{"compound": "amorphous Si36N22C28H54 (SiCN:H, [H] = 39 at.%)", "system": "reaction Si-C + H2 → Si-H + H-C of one molecule with one Si-C bond, at one 1.89 Å bond picked for a low product, with the attacked Si bonded to 1 H, 1 N and 2 C, and the leaving C to 1 H and 3 Si at angles of 90°, 110° and 146° to the bond", "method": "r2SCAN+rVV10", "remark": "the glass is a bond-switching model", "calculated band gap at Γ of the host cell before the molecule is added [eV]": 3.94, "calculated Γ-point band gap of the supercell in the pre-reaction complex [eV]": 4.03, "calculated HOMO–LUMO gap of the transition-state cell at Γ [eV]": 3.94, "calculated E_g(Γ) of the product cell [eV]": 4.01}
{"compound": "Si40O40N18C10H14 model of amorphous SiOCN with 11 at.% hydrogen", "system": "reaction Si-C + HF → Si-F + H-C of one molecule with one Si-C bond, at one 1.86 Å bond picked as typical, with the attacked Si bonded to 2 O, 1 N and 1 C, and the leaving C to 2 H and 2 Si at angles of 109°, 110° and 112° to the bond", "method": "r2SCAN+rVV10", "remark": "the glass is a bond-switching model", "calculated band gap at Γ of the host cell before the molecule is added [eV]": 4.68, "calculated Γ-point band gap of the supercell in the pre-reaction complex [eV]": 4.71, "calculated HOMO–LUMO gap of the transition-state cell at Γ [eV]": 4.69, "calculated E_g(Γ) of the product cell [eV]": 4.71}
{"compound": "La2O3 (amorphous)", "system": "reaction La-O + HF → La-F + H-O of one molecule with one La-O bond, at one 2.36 Å bond picked for a low transition state, with the attacked La bonded to 6 O, and the leaving O to 3 La at angles of 106° and 106° to the bond", "method": "PBE0-D3(BJ) on r2SCAN+rVV10 geometries", "remark": "a learned potential made the glass", "calculated band gap at Γ of the host cell before the molecule is added [eV]": 5.65}
{"compound": "borophosphosilicate glass with three B and two P to 14 Si (modelled as Si28B6P4O75)", "system": "reaction B-O + HF → B-F + H-O of one molecule with one B-O bond, at one 1.36 Å bond picked as typical, with the attacked B bonded to 3 O, and the leaving O to 1 B and 1 Si at an angle of 127° to the bond", "method": "PBE0-D3(BJ) on r2SCAN+rVV10 geometries", "remark": "the glass is a bond-switching model; the attacked bond doesn't fully break", "calculated HOMO–LUMO gap of the transition-state cell at Γ [eV]": 7.77, "calculated E_g(Γ) of the product cell [eV]": 7.76}
{"compound": "phosphosilicate glass with one P to eight Si (modelled as Si32P4O74)", "system": "reaction P-O + HF → P-F + H-O of one molecule with one P-O bond, at one 1.58 Å bond picked for a low transition state, with the attacked P bonded to 4 O, and the leaving O to 2 P at an angle of 132° to the bond", "method": "PBE0-D3(BJ) on r2SCAN+rVV10 geometries", "remark": "the glass is a bond-switching model", "calculated band gap at Γ of the host cell before the molecule is added [eV]": 7.79, "calculated E_g(Γ) of the product cell [eV]": 7.67}
{"compound": "amorphous ZrO2", "system": "reaction Zr-O + HCl → Zr-Cl + H-O of one molecule with one Zr-O bond, at one 2.05 Å bond picked as typical, with the attacked Zr bonded to 7 O, and the leaving O to 3 Zr at angles of 98° and 140° to the bond", "method": "PBE0-D3(BJ) on r2SCAN+rVV10 geometries", "remark": "a learned potential made the glass; the molecule falls apart with no barrier; the attacked bond doesn't fully break", "calculated E_g(Γ) of the product cell [eV]": 5.45}
{"compound": "porous organosilicate glass (SiCOH) with two methyl groups to three Si (modelled as Si27C18O45H54)", "system": "reaction Si-CH3 + NH3 → Si-NH2 + CH4 of one molecule with one Si-CH3 bond, at one 1.84 Å bond picked for a low transition state and for a low product, with the attacked Si bonded to 3 O and 1 C, and the leaving C to 3 H and 1 Si at angles of 111°, 111° and 111° to the bond", "method": "PBE0-D3(BJ) on r2SCAN+rVV10 geometries", "remark": "the glass is a bond-switching model", "calculated band gap at Γ of the host cell before the molecule is added [eV]": 7.70, "calculated Γ-point band gap of the supercell in the pre-reaction complex [eV]": 6.77, "calculated HOMO–LUMO gap of the transition-state cell at Γ [eV]": 4.81, "calculated E_g(Γ) of the product cell [eV]": 6.70}
{"compound": "amorphous Zn2SiO4", "system": "reaction Si-O + H2O → Si-OH + H-O of one molecule with one Si-O bond, at one 1.66 Å bond picked as typical, with the attacked Si bonded to 4 O, and the leaving O to 2 Si and 1 Zn at angles of 120° and 121° to the bond", "method": "PBE0-D3(BJ) on r2SCAN+rVV10 geometries", "remark": "a learned potential made the glass; the highest of 2 saddles", "calculated HOMO–LUMO gap of the transition-state cell at Γ [eV]": 4.85}